First-principles data

LC-ωPBE-D3(BJ)/SMD//B3LYP-D4 gives aqueous-phase scission of the silicon–oxygen bond in Si(OSiH₃)F₂-OSiH₃ (a molecular model for SiO₂) by the HF₂⁻ ion (2 additional explicit water molecules, 1 M etchant, associative mechanism) (remark: this method missed its lab check) a Gibbs free energy of the reactant complex relative to the separated reactants at 25 °C of 27.4 kJ/mol, a free energy of the Si–F bond-forming transition state TS1 relative to the isolated reactants at 25 °C of 30.5 kJ/mol, a ΔG of the first intermediate (adduct) vs. separated reactants at 25 °C of 7.6 kJ/mol, a free energy of the Si–F bond-forming/H-transfer transition state TS2 at 25 °C relative to the reactants at infinite separation of 36.8 kJ/mol, a G(INT2, adduct) − G(separated reactants) at 25 °C of 29.8 kJ/mol and a relative free energy ΔG of the adduct INT3 at 25 °C with the separated reactants as reference of 3.8 kJ/mol. PBE0-D3(BJ)/SMD//B3LYP-D4 gives the wet-etch reaction in which aqueous F⁻ breaks the Si-Si bond of silicon modeled as a Si(SiH₃)F₂-SiH₃ cluster (1 additional explicit water molecule(s), etchant 1 mol/L, associative pathway) (remark: this method missed its lab check; with so few waters the separated reactants lie too high, so the etchant seems too reactive) a Gibbs free energy of the reactant complex relative to the separated reactants at 25 °C of 28.4 kJ/mol, a ΔG of the first intermediate (adduct) vs. separated reactants at 25 °C of -47.5 kJ/mol, a Gibbs free energy of the second intermediate (bond cleaved, new group on the central atom) relative to the separated reactants at 25 °C of 14.3 kJ/mol and a free energy of the product complex with respect to the isolated reactants at 25 °C of -139.6 kJ/mol. LC-ωPBE-D3(BJ)/SMD//B3LYP-D4 gives Si–N bond cleavage in the silicon nitride cluster model Si(NH₂)F₂-N(SiH₃)₂ by F⁻ with NH₄⁺ in aqueous solution (associative route in 1 M pre-associated etchant with 3 extra explicit solvent waters) (remark: this method missed its lab check) a Gibbs free energy of the reactant complex relative to the separated reactants at 25 °C of 25.2 kJ/mol, a ΔG of the first intermediate (adduct) vs. separated reactants at 25 °C of -3.6 kJ/mol, a Gibbs free energy change from the isolated reactants to the second transition state (hydrogen transfer) at 25 °C of 4.7 kJ/mol, a G(INT2, adduct) − G(separated reactants) at 25 °C of -3.4 kJ/mol, a Gibbs free energy change from the separate reactants to transition state 3 (forming the Si–O bond and transferring H) at 25 °C of 15.0 kJ/mol and a relative free energy ΔG of the adduct INT3 at 25 °C with the separated reactants as reference of -43.8 kJ/mol. PBE0-D3(BJ)/SMD//B3LYP-D4 gives aqueous-phase scission of the silicon–nitrogen bond in Si(CH₃)(NH₂)₂-NHSiH₃ (a molecular model for SiCN) by the H₂F₃⁻ ion (3 additional explicit water molecules, 1 M etchant, associative mechanism) (remark: this method missed its lab check) a Gibbs free energy of the reactant complex relative to the separated reactants at 25 °C of -11.4 kJ/mol, a free energy of the Si–F bond-forming transition state TS1 relative to the isolated reactants at 25 °C of 19.9 kJ/mol, a ΔG of the first intermediate (adduct) vs. separated reactants at 25 °C of -30.5 kJ/mol, a free energy of the second transition state (2 hydrogen transfers) with respect to the isolated reactants at 25 °C of -23.0 kJ/mol, a G(INT2, adduct) − G(separated reactants) at 25 °C of -40.8 kJ/mol and a Gibbs energy ΔG of transition state 3 (silicon–fluorine bond formation) at 25 °C with respect to the reactants at infinite separation of 4.0 kJ/mol. r²SCAN-D4/SMD//B3LYP-D4 predicts that Si(SiH₃)₃-SiH₃ + H₂O₂ + F⁻ in water, oxidation at the Si-Si bond (cluster model of silicon) (3 more explicit waters, c(etchant) = 1 mol/L, etchant preassembled, oxidation in multiple steps) (remark: this method missed its lab check) has a Gibbs free energy of the reactant complex relative to the separated reactants at 25 °C of 23.3 kJ/mol, a ΔG of INT relative to isolated reactants at 25 °C (bond broken, vacated site empty) of 42.6 kJ/mol, a Gibbs energy of the second transition state relative to the separated reactants (2 Si-O bonds form, O-O breaks and H transfer, 25 °C) of 64.9 kJ/mol and a free energy of the product complex with respect to the isolated reactants at 25 °C of -436.6 kJ/mol. ωB97M-V/SMD//B3LYP-D4 gives the aqueous cleavage of the Hf-O bond of Hf(OH)3-OHf(OH)3 (a cluster model of HfO2) by H3PO4 (4 further explicit waters, etchant at 1 mol/L, a path on which the metal first binds the new group) (remark: this method missed its lab check; includes the metal's uptake of water; the metal may hold too few waters; forms with a further bridge, which can be much lower, were left out) a Gibbs free energy of the reactant complex relative to the separated reactants at 25 °C of -151.8 kJ/mol, a free energy of the Hf–O bond-forming transition state TS1 relative to the isolated reactants at 25 °C of -110.3 kJ/mol, a free energy of intermediate 1 (bond not yet cleaved, new ligand other than water bound to the metal) at 25 °C with respect to the separated reactants of -166.9 kJ/mol, a ΔG(separated reactants → Int2) at 25 °C, with the bond still intact and a new ligand other than water on the metal of -120.7 kJ/mol, a ΔG(TS3, Hf–O cleavage) vs. separated reactants at 25 °C of -115.5 kJ/mol and a free energy of the product complex with respect to the isolated reactants at 25 °C of -149.2 kJ/mol. DLPNO-CCSD(T)/CBS//B3LYP-D4 plus ωB97M-V/SMD solvation gives the aqueous cleavage of the Si-Cl bond of Si(SiH3)3-Cl (a cluster model of silicon after a halogen's etch) by water (2 further explicit waters, in pure water, associative path) (remark: this method missed its lab check) a Gibbs free energy of the reactant complex relative to the separated reactants at 25 °C of 29.1 kJ/mol, a free energy ΔG of the reaction intermediate referenced to infinitely separated reactants (adduct, 25 °C) of 29.9 kJ/mol, a G_rel of transition state 2 (H transfer and Si–Cl bond rupture, 25 °C, zero at the isolated reactants) of 48.1 kJ/mol and a free energy of the product complex with respect to the isolated reactants at 25 °C of 35.7 kJ/mol. ωB97M-V/SMD//B3LYP-D4 gives aqueous-phase Si–O bond scission via O-attack of NH₂OH on the SiO₂ model cluster SiF₃-OSiH₃ (3 additional explicit water molecules, 1 M etchant, associative mechanism) (remark: this method missed its lab check) a Gibbs free energy of the reactant complex relative to the separated reactants at 25 °C of 23.4 kJ/mol, a free energy of the Si–O bond-forming transition state TS1 relative to the isolated reactants at 25 °C of 25.4 kJ/mol, a ΔG of the first intermediate (adduct) vs. separated reactants at 25 °C of 18.9 kJ/mol, a Gibbs free energy change from the isolated reactants to the second transition state (hydrogen transfer) at 25 °C of 26.7 kJ/mol, a G(INT2, adduct) − G(separated reactants) at 25 °C of -19.5 kJ/mol and a Gibbs energy ΔG of transition state 3 (silicon–oxygen bond formation) at 25 °C with respect to the reactants at infinite separation of -3.6 kJ/mol.